DFT results

formula & space group & theory & remark & result \\
\hline
tetragonal YSi$_{2}$(001) on top of cubic BaMoO$_{3}$(100) & - & r2SCAN+rVV10 & - & W$_{sep}$ 2.35 J/m²; minimum atom–atom distance between film and substrate 1.88 Å; Φ(YSi$_{2}$) − Φ(BaMoO$_{3}$) 1.31 eV \\
P2/c Lu2WO6(001) on Fd-3m Si(110) & - & r2SCAN+rVV10 & - & W$_{sep}$ 2.08 J/m²; minimum atom–atom distance between film and substrate 1.69 Å; interfacial dipole energy -1.47 eV \\
PbHfO$_{3}$/BaSnO$_{3}$, coherently strained to (001)-oriented Sr$_{0.5}$Ca$_{0.5}$ZrO$_{3}$ & - & a dielectric-dependent hybrid+SOC & - & valence band step from BaSnO$_{3}$ to PbHfO$_{3}$ 1.28 eV; calculated band gap E$_{g}$ of PbHfO$_{3}$ 3.50 eV; calculated band gap E$_{g}$ of BaSnO$_{3}$ 3.39 eV \\
film of B2 YAg(110) on spinel ZnRh$_{2}$O$_{4}$(110) & - & r2SCAN+rVV10 with HSE06 band edges & this method failed a lab check: a barrier's change between two metals on one substrate & Schottky barrier Φ$_{n}$ 0.945 eV; Schottky barrier Φ$_{p}$ 1.99 eV \\
orthorhombic SiSe$_{2}$(010) on top of cubic Si(100), coincidence cell 2 & - & r2SCAN+rVV10 & - & minimum atom–atom distance between film and substrate 2.42 Å; interfacial dipole energy -0.490 eV \\
tetragonal Sr$_{2}$TiO$_{4}$(001) on top of hexagonal MoSe$_{2}$(0001) & - & r2SCAN+rVV10 & - & W$_{sep}$ 0.435 J/m²; minimum atom–atom distance between film and substrate 3.23 Å; interfacial dipole energy -0.670 eV \\
Na$_{2}$Cd$_{3}$F$_{8}$ & R$\bar{3}$m, No. 166 & r2SCAN & - & crystal density 4.33 g/cm^3; formation energy with respect to competing phases 69 meV atom⁻¹; E$_{coh}$ 3.52 eV atom⁻¹ \\
R-3m Sb2Te3(0001) on R-3m Sr3V2O8(0001) & - & r2SCAN+rVV10 with HSE06 band edges & - & valence band step from Sr$_{3}$V$_{2}$O$_{8}$ to Sb$_{2}$Te$_{3}$ 1.17 eV; conduction band step from Sr$_{3}$V$_{2}$O$_{8}$ to Sb$_{2}$Te$_{3}$ -3.85 eV \\
cubic BeSe(110) on an α-CdP$_{2}$(110) substrate, coincidence cell 2 & - & r2SCAN+rVV10 with HSE06 band edges & - & valence band step from CdP$_{2}$ to BeSe -0.984 eV; conduction band step from CdP$_{2}$ to BeSe 0.234 eV \\
WSe$_{2}$/PtTeSe bilayer & - & r2SCAN+rVV10 with HSE06 band edges & this method failed a lab check: barrier for holes & valence band step from WSe$_{2}$ to PtTeSe -0.332 eV \\
strontium orthotellurate & P2$_{1}$/c, No. 14 & r2SCAN & - & heat of formation -2.6 eV atom⁻¹ \\
monolayer phosphorene on AuIn2(111) & - & r2SCAN+rVV10 with HSE06 band edges & this method failed a lab check: a barrier's change between two contacts, against spectra & Schottky barrier Φ$_{n}$ 0.343 eV; Schottky barrier Φ$_{p}$ 1.17 eV \\